Computed values

Q: What does r²SCAN (on a learned potential's structures, which DFT didn't relax again where its forces were small, with any size correction from that potential's own relaxations) give for Sm3ReO8 [P21/c] (remark: here with no correction for the supercell's size)?
A: The migration barrier for interstitial H in all three directions is 1.12 eV.